Simulation summary

- CuBe (space group Pm-3m): r2SCAN+rVV10 spin polarisation of the current, negative for the minority spin 0.00 %, root-mean-square Fermi velocity 12.16 10⁵ m/s, lowest plasma frequency of any direction 9.75 eV, resistivity times mean free path 6.3 10⁻¹⁶ Ω m², resistivity times mean free path, along the best axis 6.3 10⁻¹⁶ Ω m², resistivity times mean free path, along the worst axis 6.3 10⁻¹⁶ Ω m²
- MgGe2Br6 (space group Pa-3): r²SCAN strongest Raman line above 50 cm⁻¹ 231 cm⁻¹, scattering efficiency of the strongest Raman line above 50 cm⁻¹ 272.1 10⁻⁹ per cm and steradian, scattering efficiency of all the Raman lines above 50 cm⁻¹, longitudinal ones aside 903.8 10⁻⁹ per cm and steradian, share of the strongest Raman line in the spectrum's area 30 %, highest vibration at Γ, without the longitudinal shift 254 cm⁻¹
- Bi1 Po2 Tl1 (space group R-3m, No. 166): HSE06 (remark: without spin-orbit coupling) calculated band gap 0.1 eV
- B1 C5 Hf6 (space group C2/m, No. 12): r²SCAN shear modulus 169 GPa, Young's modulus 407 GPa
- P1 S1 Si1 (space group Pbam, No. 55): r²SCAN formation energy -0.4 eV per atom
- Cs2Zn3Se4 (space group Ibam): HSE06 calculated least direct gap 3.28 eV
- Ti7O9N2 (space group C2/m): r²SCAN volume 11 Å³ per atom
- Ba2Hg(BO3)2 (space group Pbcn), (010) surface: r²SCAN ionization energy 5.1 eV
- Hf3 Pt4 S14 (space group R-3, No. 148): r2SCAN+rVV10 density 6.64 g/cm³, energy above competing phases 29 meV/atom, cohesive energy 5.17 eV/atom
- (111)-oriented Bi2 Ca1 F10 Sr6 surface (space group Cmmm, No. 65): r²SCAN surface energy 0.6 J/m²
- ErFe2Ga2C (space group P4/mmm): r²SCAN volume 14 Å³ per atom
- Mg4 Mn1 O5 (space group R-3m, No. 166), temperature: 300, grain: 20: Boltzmann equation in PET-OMat, on a structure that the potential relaxed and DFT didn't mean lattice thermal conductivity at 300 K by the Boltzmann equation in a learned potential 13.77 W/(m K), mean lattice thermal conductivity with one isotope of each element at 300 K by the Boltzmann equation in a learned potential 14.65 W/(m K), mean width of the phonons, as a share of their frequency, at 300 K by the Boltzmann equation in a learned potential 1.35 %, share of the heat-carrying phonons' scattering that is by four-phonon collisions at 300 K by the Boltzmann equation in a learned potential 10.1 %, free path beyond which half of the heat is carried at 300 K by the Boltzmann equation in a learned potential 12.7 nm, mean lattice thermal conductivity in grains of 20 nm at 300 K by the Boltzmann equation in a learned potential 8.14 W/(m K)
- TiTeCl3F5 (space group Cm): r2SCAN+D3 volume 18 Å³ per atom
- (001)-oriented monoclinic FePO4 surface: r2SCAN+U surface energy 0.6 J/m²
- As1 Cd2 P3 Si2 (space group C2, No. 5), carriers: holes: a thermal average over PBEsol's bands (fitted to HSE06's, with spin-orbit coupling) holes' conductivity mass on HSE06's bands 0.389 mₑ
- Ge1 Nb2 Te4 (space group P-1, No. 2): r2SCAN+rVV10 volume 26 Å³ per atom
- Ba4 Ir3 O10 (space group Cmce, No. 64): r²SCAN formation energy -2.0 eV per atom
- Cs7 Li4 O16 Ta4 Tl1 (space group P1, No. 1): r2SCANh magnetic moment 0.0 μB per atom
- Au4 Cd3 Zn1 (space group Cmmm, No. 65): r²SCAN spin polarisation of the current, negative for the minority spin 0.00 %, lowest plasma frequency of any direction 7.88 eV, highest plasma frequency of any direction 7.96 eV, resistivity times mean free path 10.8 10⁻¹⁶ Ω m², resistivity times mean free path, along the best axis 10.4 10⁻¹⁶ Ω m², resistivity times mean free path, along the worst axis 11.2 10⁻¹⁶ Ω m²
- As1 Cd1 Sb1 Zn1 (space group P21/c, No. 14): HSE06 calculated band gap 0.2 eV
- (0001)-oriented ganomalite-type Ca2Pb3Si3O11 surface: r²SCAN (remark: may be polar) surface energy 0.9 J/m²
- Al4 C5 Si2 (space group R-3m, No. 166): r²SCAN volume 11 Å³ per atom
- O6 Sb2 Tl1 (space group P-31m, No. 162): LDA magnetic moment 0.0 μB per atom
- (116)-oriented Cu1 Ni1 Si2 Th1 surface (space group I-4m2, No. 119), non-spin-polarized: PBEsol surface energy 1.9 J/m²